First-principles data

scalar-relativistic r2SCAN predicts that a single gas-phase pair of neutral B and Cu atoms (lowest electronic state found, spin-unrestricted) has a ⟨S²⟩ at 0.1 Å of 2.01, a ⟨S²⟩ at 0.125 Å of 2.02, a ⟨S²⟩ at 0.15 Å of 2.02, a ⟨S²⟩ at 0.2 Å of 2.03, a ⟨S²⟩ at 0.25 Å of 2.03 and a ⟨S²⟩ at 0.3 Å of 2.03. scalar-relativistic PBE0 predicts that a single gas-phase pair of neutral In and Lu atoms (lowest electronic state found, classical scattering by the repulsive part of the potential, by centre-of-mass energy) (remark: not checked against measurements) has a transport cross-section σtr at E = 100 eV of 5.42 Å², a transport cross-section σtr at E = 300 eV of 3.44 Å², a transport cross-section σtr at E = 1000 eV of 1.98 Å² and a transport cross-section σtr at E = 3000 eV of 1.12 Å². r2SCAN-D4//ωB97X-D3(BJ) gives the gas-phase dissociation P(vinyl)2 → P(vinyl) + C2H3 (remark: not checked against measurements) a 0 K bond dissociation energy of 3.22 eV. B2GP-PLYP-D3(BJ)//ωB97X-D3(BJ) predicts that the gas-phase dissociative ionization e⁻ + BMe2(NH2) → BMe(NH2)⁺ + CH3 + 2 e⁻ (remark: not checked against measurements) has a 0 K thermochemical threshold energy of 10.39 eV. PBEsol ΔSCF on HSE06 geometries gives an O atom (bonded to 2 Si at 1.59 to 1.62 Å with an angle of 133°; 4.9 Å from the defect's centre; 4.7 Å into the amorphous SiO2 from the interface) at an O vacancy (charge 0; 4.4 Å into the amorphous SiO2 from the interface) in a stack of amorphous InGaZnO₄ with an amorphous SiO₂ overlayer (model #2) (remark: atoms' shifts narrowly missed their lab check; one small model of the interface) an O 1s BE shift vs. the same atom without the defect of 0.03 eV, an O 1s initial-state shift referenced to the same atom without the defect of 0.03 eV and a contribution of final-state screening to the oxygen 1s XPS shift compared with the same atom without the defect of 0.00 eV. RPBE on r2SCAN geometries gives Cu on Ni's site in amorphous Ni50Ta50 (mean over sites) (remark: not checked against measurements; a learned potential made the glass; only 2 sites gave a value; sites were chosen for an easy hop of the host's atom) a binding energy of the solute–V_Ni pair at neighbouring sites (positive = bound) of -0.08 eV and a migration barrier into a neighboring Ni vacancy of 1.29 eV. PBEsol (partly with r2SCAN force constants) + T-matrix and Boltzmann transport gives O on Ge's site in diamond-cubic Ge (Fd-3m) (charge -2, O relaxed off the site, like an interstitial beside a vacancy, no free-carrier scattering, 1e20 defects/cm³) (remark: the same calculation in r2SCAN missed its lab check on dopants that give free carriers; rough, as its electronic state depends on the k-points; the host's gap nearly or wholly closes in this functional; rough, as it relaxed to another structure than r2SCAN's; that move may be an artifact of one k-point; rough, as its distortion may be an artifact of one k-point) a mean phonon-defect scattering rate τ⁻¹ at 0.5 THz from the mass perturbation VM alone of 0.0083 ns⁻¹, a mean phonon-defect scattering rate τ⁻¹ at 1 THz from the mass perturbation VM alone of 0.14 ns⁻¹, a mean phonon-defect scattering rate τ⁻¹ at 1.5 THz from the mass perturbation VM alone of 0.93 ns⁻¹, a mean phonon-defect scattering rate τ⁻¹ at 2 THz from the mass perturbation VM alone of 5.5 ns⁻¹, a mean phonon-defect scattering rate τ⁻¹ at 3 THz from the mass perturbation VM alone of 28 ns⁻¹ and a mean phonon-defect scattering rate τ⁻¹ at 4 THz from the mass perturbation VM alone of 7.0 ns⁻¹. r2SCAN+rVV10//rev-vdW-DF2 gives SiClI₃ adsorbate on Ru/Si-terminated RuSi(110) in the CsCl structure (remark: the same calculation in rev-vdW-DF2 missed its lab check on binding energies; some starts fell apart, so it may be short-lived) a harmonic-oscillator adsorption free energy at 10 Pa, 200 °C of 0.04 eV, a harmonic-oscillator adsorption free energy at 10 Pa, 300 °C of 0.31 eV and a harmonic-oscillator adsorption free energy at 10 Pa, 400 °C of 0.57 eV. r²SCAN gives the substitutional-interstitial Cl-N pair (Cl on the Cu site) in Cu (Fm3̄m) (108-site supercell) a distance between the chlorine and nitrogen atoms in the most energetically favorable arrangement found of 3.25 angstrom. ωB97M-V//ωB97X-D3(BJ) gives gas-phase dissociative attachment (e + AlH₂(NH₂) → NH₂⁻ + AlH₂) (remark: not checked against measurements) a 0 K thermochemical threshold energy of 4.06 eV. r2SCAN-D4//ωB97X-D3(BJ) predicts that gaseous SiF2(NH2) (name: amidodifluorosilicon) (remark: not checked against measurements) has an IE_v of 8.93 eV, an AIE of 7.68 eV, an EA_vert of 0.70 eV, an adiabatic electron affinity of 1.46 eV and a vertical detachment energy (VDE) of the anion of 2.30 eV. r2SCAN on r2SCAN+rVV10 geometries predicts that a surface Al atom (bonded to 6 Ru and 3 Al, and to Ti of the adsorbate; level with the adsorbate-free surface's top heavy atom) beside intact adsorbed Ti(NMe2)4 on pristine RuAl (110) facet (coverage 1.00 per nm²) has a Bader atomic charge q(Al) in the electronic ground state of 1.73 e and a final-state partial charge on Al from Bader analysis, including the charge of the core hole of 0.26 e. HSE06 on r2SCAN+rVV10 geometries predicts that a 3-layer stack of WSi2N4 in AbBcBbA BcCaCcB AbBcBbA stacking (sites lettered from the bottom, anions in capitals) (remark: not checked against measurements) has a calculated Eg of 2.58 eV. transition-state theory on optB88-vdW//r2SCAN+rVV10 gives (1,3-cyclohexadiene)(p-cymene)ruthenium adsorbed on clean (110) surface of tungsten (1.13 nm² cell) (remark: not checked against measurements; crowded by its periodic images; the adsorbed molecule has a nearly broken bond) an Arrhenius activation energy Ea,des for desorption of the intact molecule, T = 250 °C of 3.98 eV, a decadic logarithm of the molecular desorption rate constant in s⁻¹ at 150 °C of -27.2, a decadic logarithm of the molecular desorption rate constant in s⁻¹ at 250 °C of -18.1, a decadic logarithm of the molecular desorption rate constant in s⁻¹ at 350 °C of -11.9 and a decadic logarithm of the molecular desorption rate constant in s⁻¹ at 450 °C of -7.5. binary-encounter-Bethe (BEB) theory on Hartree-Fock orbitals with an ωB97M-V threshold predicts that gaseous AlMe2(NMe2) (name: (dimethylamido)dimethylaluminium) (remark: not checked against measurements) has a peak value of the total electron ionisation cross-section Q_ion of 16.9 Å² and an electron energy E_max at peak ionization cross section of 72 eV. ωB97M-V/C-PCM//B3LYP-D4 gives the conversion of HCl + Ti(OH)₃(OHf(OH)₃) to HfCl(OH)₃ + Ti(OH)₄ in water (undissociated molecules at 1 mol/L in pure water, no explicit solvent) (remark: checked against only a few measurements) a free energy of reaction ΔGr (T = 25 °C) of -32.1 kJ/mol. CCSD(T)//ωB97X-D3(BJ) gives gaseous OsI3 (name: osmium triiodide) (remark: not checked against measurements) an IE_v of 8.18 eV, an AIE of 7.89 eV and an adiabatic electron affinity of 3.22 eV. ωB97M-V//r2SCAN+rVV10 predicts that SiCl₂/α-cristobalite SiO₂(101), surface groups: 2.4 OSiMe3 nm⁻² + 2.4 OH nm⁻² (coverage 0.61 per nm², reacted: SiCH3Cl2 (with CH3 from the surface, on Si)) (remark: not checked against measurements; one of several forms of this termination; other products may be lower) has an adsorption energy of the reacted state relative to the gas-phase molecule (negative if exothermic) of -1.81 eV. r2SCAN+rVV10 gives a C atom (in C2H6Ga; bonded to 3 H and Ga; one of 2 alike) of reacted GaMe3 (split into C2H6Ga (on As) and CH3 (on Ga)) on pristine GaAs (110) facet (coverage 0.74 per nm²) (remark: other products may be lower) a minimum C–H bond length of 1.09 angstrom, a C-H bond length (max) of 1.10 angstrom, a C–Ga bond length of 1.96 angstrom and a height along the surface normal, measured from the adsorbate-free slab's topmost heavy atom of 1.9 angstrom. B3LYP-D4/C-PCM gives the second intermediate in the aqueous cleavage of the Y-O bond of Y(OH)2(H2O)-OY(OH)2(H2O) (a cluster model of Y2O3) by H3PO4 (3 further explicit waters, etchant at 1 mol/L, a path on which the metal first binds the new group; at this point: with the bond whole and a new group other than water on the metal) an Y–O(leaving group) distance of 2.266 angstrom. PBE0-D4//rev-vdW-DF2 predicts that gaseous Zn2(S2CNEt2)4 in the saturated vapor over solid Zn2(S2CNEt2)4 (molecular crystal, space group P21/c, 2 formula units per primitive cell) (remark: the same calculation in rev-vdW-DF2 missed its lab check on differences between like compounds; melting and decomposition are ignored; this method overstates metal-organics' vapor pressures, on average over tenfold) has a gas-phase mole fraction at the 1 Torr saturation temperature of 4.1e-05. harmonic transition-state theory on optB88-vdW//rev-vdW-DF2 predicts that cyclo[C(C)CHCHC(CC)CHCH]* + O* → cyclo[C(C)CCHC(CC)CHCH]* + OH* on Ru(0001) (remark: the same calculation in rev-vdW-DF2 missed its lab check on barriers; the barrier may be too low, as DFT didn't follow the whole path) has a log10 of the forward rate constant in site⁻¹ s⁻¹ at 200 °C and unit coverages of -7.1, a log10 of the forward rate constant in site⁻¹ s⁻¹ at 300 °C and unit coverages of -3.4, a log10 of the forward rate constant in site⁻¹ s⁻¹ at 400 °C and unit coverages of -0.9 and a base-10 logarithm of the per-site reverse rate constant in s⁻¹ at 300 °C and unit coverages of 5.7. HSE06 predicts that a near-interface Si dangling bond with two C and one N back-bonds at nitrided SiO₂ on 4H-SiC(112̄0) (0.6 Å into the 4H-SiC from interface 2, total charge 0, reaction: Si• + H2O → Si-OH + H) (remark: one path at one site in one model; the bonds that change differ from those named; an end point may not be fully relaxed; the path dips below its start; the reactants have a lower arrangement; not checked against measurements) has an initial-state energy, EIS, with the lone neutral dangling bond and H₂O in the gas phase as the energy zero of -0.03 eV. RPBE + transition-state theory with r2SCAN vibrations predicts that Ca–vacancy pair on the Si sublattice in CaSi (Cmcm) (remark: the same calculation in r2SCAN missed its lab check on diffusion in compounds; a lower path may exist; uses lower magnetic states in which it wasn't relaxed) has a base-10 logarithm of the a-axis defect diffusivity in cm²/s at 300 °C of -21.7.